amorphous 1:4:1 indium-gallium-zinc oxide, O atom (bonded to 3 Ga and 1 Zn at 1.85 to 2.07 Å), sample 7, generated by quenching, no defect introduced by HSE06 on r2SCAN geometries (remark: such values missed their lab check; a learned potential made the glass) -> quadrupole coupling C_Q of ¹⁷O -2.44 MHz
amorphous 2:3:1 indium-gallium-zinc oxide, O atom (bonded to 1 In and 2 Ga; 2.70 Å from the defect) at an O vacancy holding two H (charge +2; as one H on metal and a hydroxyl; the missing O was bonded to 1 In and 2 Ga; nearest metals Ga at 1.9 Å, In at 1.9 Å, Ga at 3.1 Å, Ga at 3.2 Å and Ga at 3.6 Å) by LAK on r2SCAN geometries (remark: such values missed their lab check; a learned potential made the glass; includes a lasting rearrangement of the glass) -> quadrupole coupling C_Q of ¹⁷O 5.34 MHz
amorphous Ga-Zn oxide (Ga:Zn = 5:1), O atom (bonded to 3 Ga at 1.83 to 2.08 Å), defect-free, quenched sample 7 by r2SCAN (remark: such values missed their lab check; a learned potential made the glass) -> quadrupole coupling C_Q of ¹⁷O 5.69 MHz, field-gradient asymmetry η 0.56
gallium zinc oxide (amorphous, 1 Ga per 1 Zn), O atom (bonded to 3 Ga; 3.11 Å from the defect) at interstitial H (charge -1; as a hydroxyl; nearest metals Ga at 2.5 Å, Zn at 2.6 Å, Zn at 2.7 Å, Ga at 2.7 Å and Ga at 3.6 Å) by HSE06 on r2SCAN geometries (remark: such values missed their lab check; a learned potential made the glass; metals trap two of the electrons; includes a lasting rearrangement of the glass) -> quadrupole coupling C_Q of ¹⁷O 5.21 MHz
amorphous In-Ga oxide (In:Ga = 1:5), O atom (bonded to 3 Ga; to 1 In and 3 Ga without the defect; 3.93 Å from the defect) at an O vacancy (charge +2; the missing O was bonded to 1 In and 2 Ga; nearest metals Ga at 2.5 Å, In at 2.7 Å, In at 3.4 Å, Ga at 3.6 Å and Ga at 3.7 Å) by HSE06 on r2SCAN geometries (remark: such values missed their lab check; a learned potential made the glass; includes a lasting rearrangement of the glass) -> quadrupole coupling C_Q of ¹⁷O 5.54 MHz